Q: What does one-shot HSE06 on r2SCAN+rVV10 orbitals and geometries give for an unsupported 6-cation-layer (001) slab cleaved from ferroelectric o-Hf0.5Zr0.5O2 (Pca21) (polarization along c, Hf and Zr on alternating planes, (1×2) surface cell of 53 Å² with 3 OH⁻ bound to the positive side and 3 H⁺ to the negative side) (remark: not checked against measurements; includes the effect of the field from its faces' net charge; rough, as the bare film leaves this phase)?
A: The H2O adsorption energy per pair of charges placed on the faces, relative to the clean slab (negative if exothermic) is -1.436 eV.

Q: What does r2SCAN+rVV10 give for a free-standing (011) film of 8 cation layers cut from polar orthorhombic (Pca21) ZrO2 (polar axis c, at -3% biaxial strain, with 1 × (OH⁻ added on the positive face and H⁺ added on the negative face) per 36 Å² cell) (remark: not checked against measurements; it may have no barrier to the lower form; rough, as the bare film leaves this phase; only metastable)?
A: The H2O adsorption energy per pair of charges placed on the faces, relative to the clean slab (negative if exothermic) is -0.785 eV.